DFT results

Calculations on Ba2AgAl3Sn4 in P-4m2 with r2SCAN yield a Fermi-level DOS projected onto Ba 5d orbitals (per eV per Ba atom) of 0.22, a Fermi-level DOS projected onto Ag 4d orbitals (per eV per Ag atom) of 0.037, a Fermi-level DOS projected onto Al 3p orbitals (per eV per Al atom) of 0.19, a Fermi-level DOS projected onto Sn 5s orbitals (per eV per Sn atom) of 0.053 and a Fermi-level DOS projected onto Sn 5p orbitals (per eV per Sn atom) of 0.31.

Calculations on Y4SnSb2 in I-42d with r2SCAN+rVV10 yield a Fermi-level DOS projected onto Y 4d orbitals (per eV per Y atom) of 0.69, a Fermi-level DOS projected onto Sn 5s orbitals (per eV per Sn atom) of 0.007, a Fermi-level DOS projected onto Sn 5p orbitals (per eV per Sn atom) of 0.13, a Fermi-level DOS projected onto Sb 5s orbitals (per eV per Sb atom) of 0.008 and a Fermi-level DOS projected onto Sb 5p orbitals (per eV per Sb atom) of 0.091.

Calculations on AgRu(PO4)2 in C2/m with r2SCAN yield a Fermi-level DOS projected onto Ag 4d orbitals (per eV per Ag atom) of 0.34, a Fermi-level DOS projected onto Ru 4d orbitals (per eV per Ru atom) of 0.44, a Fermi-level DOS projected onto P 3p orbitals (per eV per P atom) of 0.007 and a Fermi-level DOS projected onto O 2p orbitals (per eV per O atom) of 0.046.

With r2SCAN, we obtain for Hf2NiPd in C2/m a Fermi-level DOS projected onto Hf 5d orbitals (per eV per Hf atom) of 0.68, a Fermi-level DOS projected onto Ni 3d orbitals (per eV per Ni atom) of 0.23 and a Fermi-level DOS projected onto Pd 4d orbitals (per eV per Pd atom) of 0.10.

With r2SCAN+rVV10, we obtain for La3GaP in C2/m a Fermi-level DOS projected onto La 5d orbitals (per eV per La atom) of 0.79, a Fermi-level DOS projected onto La 4f orbitals (per eV per La atom) of 0.071, a Fermi-level DOS projected onto Ga 4s orbitals (per eV per Ga atom) of 0.015, a Fermi-level DOS projected onto Ga 4p orbitals (per eV per Ga atom) of 0.54 and a Fermi-level DOS projected onto P 3p orbitals (per eV per P atom) of 0.11.

With r2SCAN, we obtain for Y2HfCu4Ge4 in Immm a Fermi-level DOS projected onto Y 4d orbitals (per eV per Y atom) of 0.35, a Fermi-level DOS projected onto Hf 5d orbitals (per eV per Hf atom) of 0.71, a Fermi-level DOS projected onto Cu 3d orbitals (per eV per Cu atom) of 0.078, a Fermi-level DOS projected onto Ge 4s orbitals (per eV per Ge atom) of 0.016 and a Fermi-level DOS projected onto Ge 4p orbitals (per eV per Ge atom) of 0.19.

Calculations on Sc6MgAl2 in P42/mnm with r2SCAN yield a Fermi-level DOS projected onto Sc 3d orbitals (per eV per Sc atom) of 0.97 and a Fermi-level DOS projected onto Al 3p orbitals (per eV per Al atom) of 0.32.

With r2SCAN, we obtain for LaAu3Al in P63/mmc a Fermi-level DOS projected onto La 5d orbitals (per eV per La atom) of 1.59, a Fermi-level DOS projected onto La 4f orbitals (per eV per La atom) of 0.14, a Fermi-level DOS projected onto Au 5d orbitals (per eV per Au atom) of 0.12 and a Fermi-level DOS projected onto Al 3p orbitals (per eV per Al atom) of 0.71.

With r2SCAN, we obtain for Lu6Mn23 in Fm-3m a Fermi-level DOS projected onto Lu 5d orbitals (per eV per Lu atom) of 0.54, a Fermi-level DOS projected onto Lu 4f orbitals (per eV per Lu atom) of 0.001 and a Fermi-level DOS projected onto Mn 3d orbitals (per eV per Mn atom) of 0.31.

Calculations on Sc2TiCo5Si2 in P4/mbm with r2SCAN yield a Fermi-level DOS projected onto Sc 3d orbitals (per eV per Sc atom) of 0.17, a Fermi-level DOS projected onto Ti 3d orbitals (per eV per Ti atom) of 0.28, a Fermi-level DOS projected onto Co 3d orbitals (per eV per Co atom) of 0.15 and a Fermi-level DOS projected onto Si 3p orbitals (per eV per Si atom) of 0.14.

With r2SCAN, we obtain for La3Ir2Cu3 in Cmcm a Fermi-level DOS projected onto La 5d orbitals (per eV per La atom) of 0.74, a Fermi-level DOS projected onto La 4f orbitals (per eV per La atom) of 0.064, a Fermi-level DOS projected onto Ir 5d orbitals (per eV per Ir atom) of 0.34 and a Fermi-level DOS projected onto Cu 3d orbitals (per eV per Cu atom) of 0.10.

Calculations on ordered Hf0.5Ti1.5Mn in P4/mmm with r2SCAN yield a Fermi-level DOS projected onto Hf 5d orbitals (per eV per Hf atom) of 1.07, a Fermi-level DOS projected onto Ti 3d orbitals (per eV per Ti atom) of 1.14 and a Fermi-level DOS projected onto Mn 3d orbitals (per eV per Mn atom) of 0.94.

With r2SCAN, we obtain for Zr2Mo3Si4 in P2_1/c a Fermi-level DOS projected onto Zr 4d orbitals (per eV per Zr atom) of 0.62, a Fermi-level DOS projected onto Mo 4d orbitals (per eV per Mo atom) of 1.14 and a Fermi-level DOS projected onto Si 3p orbitals (per eV per Si atom) of 0.11.

Calculations on Y4RuPt in C2/c with r2SCAN yield a Fermi-level DOS projected onto Y 4d orbitals (per eV per Y atom) of 1.05, a Fermi-level DOS projected onto Ru 4d orbitals (per eV per Ru atom) of 0.30 and a Fermi-level DOS projected onto Pt 5d orbitals (per eV per Pt atom) of 0.16.

With r2SCAN, we obtain for FeZn15 in P-6m2 a Fermi-level DOS projected onto Fe 3d orbitals (per eV per Fe atom) of 1.32 and a Fermi-level DOS projected onto Zn 3d orbitals (per eV per Zn atom) of 0.007.

Calculations on LaCoNb2N4 in Cmcm with r2SCAN yield a Fermi-level DOS projected onto La 5d orbitals (per eV per La atom) of 0.045, a Fermi-level DOS projected onto La 4f orbitals (per eV per La atom) of 0.030, a Fermi-level DOS projected onto Co 3d orbitals (per eV per Co atom) of 0.51, a Fermi-level DOS projected onto Nb 4d orbitals (per eV per Nb atom) of 0.24 and a Fermi-level DOS projected onto N 2p orbitals (per eV per N atom) of 0.058.